[r2SCAN+rVV10] La21Ga20 (space group Cmmm) (remark: the magnetic order is undecided): magnetic moment per atom = 0.10 μ_B/atom
[HSE] Ba6IrO8 (space group Fm-3m): computed minimum direct band gap = 1.68 eV
[r²SCAN] Ag2RuNbO6 (space group C2): density = 6.20 g/cm³, decomposition energy ΔEd (compound minus competing phases) = 65 meV/atom, atomisation energy per atom = 4.93 eV/atom
[r2SCANh] Pb16PdZr4Ti11O48 (space group I4mm): atomic volume = 13.2 A^3/atom
[r²SCAN] Nb3C2 (space group Fddd): K0 = 236 GPa
[r²SCAN] MgSiB2(110) surface (space group P42/mmc): electron work function = 4.12 eV
[r2SCAN+rVV10] Y5GaTe5(001) surface (space group C2/m): electron work function = 4.59 eV
[r²SCAN] Ti2Cu2O (space group P-3m1): density = 6.44 g/cm³, decomposition energy ΔEd (compound minus competing phases) = 226 meV/atom, atomisation energy per atom = 4.98 eV/atom, electronic density of states at the Fermi level N(EF) = 0.49 per eV per atom
[HSE] Ca17AgMo5TcO36 (space group P1): computed E_gap = 1.70 eV
[r²SCAN] Ni3Al2Ge (space group P4/mmm): density = 7.01 g/cm³, decomposition energy ΔEd (compound minus competing phases) = 92 meV/atom, atomisation energy per atom = 4.62 eV/atom, electronic density of states at the Fermi level N(EF) = 0.36 per eV per atom
[HSE] KPtAsS2 (space group P21): computed E_gap = 2.57 eV
[r2SCAN+rVV10, with faces that a learned potential relaxed and DFT didn't] CsHf10RhZn3Bi4 (space group P4mm): 5 nm particle formation energy from slabs optimized with a machine learning potential rather than DFT = -0.159 eV/atom
[r²SCAN] Mg2Ti3Pd17Au6 (space group P4/mmm): modulus of elasticity in shear = 58 GPa, elastic modulus = 156 GPa
[r²SCAN] InAlSiO5 (space group Pnma): formation enthalpy = -2.67 eV/atom
[r2SCAN+U] La12CuNi5O24 (space group P-1) (remark: the magnetic order is undecided): magnetic moment per atom = 0.02 μ_B/atom
[HSE] SrW6O12 (space group R-3): computed E_gap = 2.84 eV
[r²SCAN] Cs2As3 (space group Fddd): formation enthalpy = -0.59 eV/atom
[r²SCAN] Li2Mg2Hf3N6 (space group R-3m): magnetic moment per atom = 0.00 μ_B/atom
[r2SCAN+rVV10] Ba7Sb2Te4 (space group P1): computed E_gap = 1.60 eV
[r2SCAN+U] Ruddlesden-Popper Sr3Fe2O6: modulus of elasticity in shear = 60 GPa, elastic modulus = 155 GPa
[r2SCAN+rVV10] Y6MoH6O6 (space group R-3): CB to CB+1 separation ΔE at the CBM k-point = 1.25 eV, smallest energy separation to the next band among states near the valence band maximum = 0.01 eV, lowest hole effective mass in any crystal direction = 5.44 m_e, hole effective mass in the heaviest direction = 5.53 m_e, splitting between the spin-up and spin-down valence band maxima = 0.00 eV, energy separation between the highest and second-highest valence bands at the VBM k-point = 0.14 eV
[r²SCAN] Ni5BeGe3 (space group P63/mcm): formation enthalpy = -0.20 eV/atom
[HSE] Li2CaZrF8 (space group I-4m2): formation enthalpy = -3.71 eV/atom
[r2SCAN+rVV10] AgNb3VS8 (space group R3m): formation enthalpy = -1.09 eV/atom
[r2SCAN+rVV10] W2Te3Se (space group P63/mmc): computed E_gap = 0.95 eV
[r2SCAN+rVV10] KSr2Cr4P4 (space group P4mm): magnetic moment per atom = 0.00 μ_B/atom
[r2SCAN+rVV10] CsSn3Se6 (space group P-31m): modulus of elasticity in shear = 11 GPa, elastic modulus = 28 GPa
[r²SCAN] HfGe7O16 (space group Fmmm): formation enthalpy = -2.01 eV/atom
[r²SCAN] PdCd15Ge8Si8P32 (space group P-4), (101) surface: surface energy σ = 0.77 J/m^2
[r²SCAN] ZrTiCu2GeSi (space group I4mm): density = 6.73 g/cm³, decomposition energy ΔEd (compound minus competing phases) = 34 meV/atom, atomisation energy per atom = 5.02 eV/atom, electronic density of states at the Fermi level N(EF) = 0.32 per eV per atom
[r²SCAN] Ba2SrMoO6(11-1) surface (space group P21/c): energy of adsorption Ead of H bound to an anion = -0.34 eV
[r²SCAN] Ti2InSn (space group I4/mmm): density = 7.08 g/cm³, decomposition energy ΔEd (compound minus competing phases) = 77 meV/atom, atomisation energy per atom = 4.02 eV/atom, electronic density of states at the Fermi level N(EF) = 0.50 per eV per atom